{"formula": "monoclinic HfV2O6", "sg": "C2/m", "xc": "r2SCAN+U, with HSE06's ε∞", "highest vibration at Γ, with the longitudinal shift [cm⁻¹]": 1060}